formula; symmetry; case; theory; remark; result
BiCu3S3; R-3, #148; biaxial ε∥ = +1.6%, (0001) plane; GGA-PBEsol; -; "strain energy per atom 3.439 meV/atom; mean in-plane stress σ∥ (positive = tensile) 1.951 GPa"
CsAu; Pm-3m; -; DFT-LDA; doubtful; total (electronic + ionic) dielectric constant 9.9